[RPBE ΔSCF on r2SCAN+rVV10 geometries] Rh(111) (clean surface), surface Rh atom (bonded to 9 Rh, and to S of the adsorbate; 0.1 Å above the adsorbate-free surface's top heavy atom) beside intact adsorbed SOCl2, adsorption density 1.01 nm⁻² (remark: at best metastable, as a reacted form is lower): core-level Rh 3d5/2 binding energy (from the Fermi level, calibrated to one measured line) = 307.27 eV, core-level Rh 3d5/2 binding-energy shift (relative to the substrate's own line) = 0.05 eV